cubic molybdenum monocarbide (Fm-3m) / r²SCAN / density: 8.65 g/cm³ / cohesive energy: 6.46 eV/atom / states at Fermi level: 0.58 per eV per atom [measured: density 9.15 g/cm³ (fcc)]